formula, space group, method, density of electronic states at ε_F [per eV per atom]
Sr2Pd4AsP3, P-4m2, DFT-r2SCAN, 0.48
monoclinic Ca2B5, #15, DFT-r2SCAN, 0.29